Computed values

According to r²SCAN+rVV10 with HSE06 band edges, monoclinic ZnSiO3(100) deposited on rhombohedral MgB9N(0001) has a valence band offset (film relative to the substrate) of -2.98 eV and a conduction band offset (film relative to the substrate) of 0.21 eV.